First-principles data

| crystal | system | theory | remark | result |
|---|---|---|---|---|
| indium zinc oxide (amorphous, 1 In per 5 Zn) | O vacancy holding one H (charge 0; as H on metal; the missing O was bonded to 1 In and 3 Zn; nearest metals Zn at 1.7 Å, Zn at 2.0 Å, Zn at 2.2 Å, In at 2.7 Å and Zn at 3.2 Å) | LAK on r²SCAN geometries | not checked against measurements; a learned potential made the glass | standard deviation of the whole ESR pattern from In, Ga and H hyperfine splittings 5.1 mT; standard deviation of the whole ESR pattern from In, Ga and H hyperfine splittings (without the nucleus that adds most) 2.2 mT; participation ratio of the spin (as a share of a cell of about 150 atoms) 0.062 |
| Si(100)-(2×1):H surface (initially one H per dimer atom) with HF added at a coverage of 5.1 nm⁻² | recoil ejection of SiF3 from the surface, T = 0 K, supercell area 1.18 nm², outward normal recoil of the whole SiF$_{3}$ species, with its Si atom 1.48 Å deeper than the topmost atom and 1 Si–Si bond to the surface | r2SCAN | - | length of its Si-Si bond to the surface (before the kick) 2.32 Å; mean Si-F bond length within the group (before the kick) 1.59 Å; total Bader charge of the group (before the kick) -0.41 e |
| a single W adatom on Al(111) with Sn in a quarter of its top layer | - | r²SCAN+rVV10 | this method missed its lab check on metal adatoms; the added element's arrangement is assumed; one such structure, met by chance | adsorption energy from the free atom, once it has entered or rearranged the surface -7.804 eV |
| gallium zinc oxide (amorphous, 5 Ga per 1 Zn) | O atom (bonded to 3 Ga at 1.86 to 1.96 Å) (the 2nd highest in coupling of 3 such), pristine, quenched model 8 | r2SCAN | such values missed their lab check; a learned potential made the glass | quadrupole coupling C_Q of ¹⁷O 5.93 MHz; field-gradient asymmetry η 0.23 |